We ran HSE06 hybrid DFT on the (Be_Al + Ti_Al) complex in w-AlN (charge +1, spin 1/2, about Cs symmetry, nucleus: Al with 4 N at 1.87 to 1.89 Å, 1.89 Å from the atom with the most spin) and found that its ²⁷Al quadrupolar coupling constant is 4.45 MHz, its EFG asymmetry parameter η is 0.14, its Voronoi atomic spin population ρ is -0.001 electrons, its s-orbital spin population in the atom's PAW sphere is -0.003 electrons, its atomic p spin population ρ_p (PAW sphere) is -0.005 electrons and its N_d↑ − N_d↓ in the atom's PAW sphere is 0.004 electrons. When Ca on Al's site next to interstitial Cu in α-Al2O3 in R-3c (charge +1, spin 1/2, about C1 symmetry, nucleus: Al with 6 O at 1.81 to 2.01 Å and 1 Cu at 2.23 Å, 2.23 Å from the atom with the most spin) is calculated with DD-PBE0 on HSE06 geometries, the ²⁷Al quadrupolar coupling constant is -1.92 MHz and the Voronoi atomic spin population ρ is -0.004 electrons.